Computed values

At the HSE06 level, a neutral Rh_{Nb} center in NbRh2Zn (I4/mmm) (supercell size: 32 atoms, reference: pure elements) (remark: doubtful: it includes the strain energy of another functional's geometry) shows an E_f of 1.6 eV.

At the HSE06+D3(BJ) level, a neutral v_{Te} center in Hf3TiSe6Te2 (P2/m) (supercell size: 24 atoms, reference: pure elements) (remark: doubtful: it includes the strain energy of another functional's geometry) shows an E_f of 3.6 eV.

At the PET-MAD-S 1.6+D3(BJ) (machine-learned potential) level, a neutral In_{Ga} center (site 1 of 2) in In3Ga2P4As (Cm) (supercell size: 30 atoms, reference: pure elements) shows an E_f of 0.2 eV.

At the MACE-MPA-0 (machine-learned potential) level, a neutral Sn interstitial in Cd2SnO4 (Pbam) (28-atom cell, from the pure elements) shows an E_f of 4.0 eV.

According to PBEsol, a neutral Ga-on-In antisite (site 1 of 3) in In5Ga2As7 (I-4m2) (28-atom cell, from the pure elements) has an E_f of -0.2 eV.

At the r²SCAN level, a neutral Li_{i} center in Sr2MgS3 (P-3m1) (supercell size: 24 atoms, reference: pure elements) shows an E_f of 1.7 eV.

According to r²SCAN, a neutral Pt interstitial in Zr6PtGe2 (P31m) (27-atom cell, from the pure elements) has an E_f of -0.4 eV.

According to PET-OMat-S (machine-learned potential), a neutral v_{Rh} center (14-fold site) in Ru2Rh3CoAl6 (I4/mmm) (supercell size: 24 atoms, reference: pure elements) has an E_f of 2.7 eV.

According to HSE06, a neutral v_{O} center in Eu3B2O6 (R-3c) (supercell size: 44 atoms, reference: pure elements) (remark: doubtful: it includes the strain energy of another functional's geometry) has an E_f of 6.3 eV.

At the HSE06 level, a neutral Pt_{Ga} center (5-fold site) in La2Pt4Ga3Si (P-4m2) (supercell size: 30 atoms, reference: pure elements) (remark: doubtful: it includes the strain energy of another functional's geometry) shows an E_f of 1.1 eV.

According to HSE06, a neutral Al-on-C antisite (site 1 of 2) in Zr3W3Al2C4 (P-3m1) (48-atom cell, from the pure elements) (remark: doubtful: it includes the strain energy of another functional's geometry) has an E_f of 5.2 eV.

At the LDA level, a neutral v_{Sn} center in AgSnF6 (P-1) (supercell size: 32 atoms, reference: pure elements) (remark: doubtful: it includes the strain energy of another functional's geometry) shows an E_f of 11.2 eV.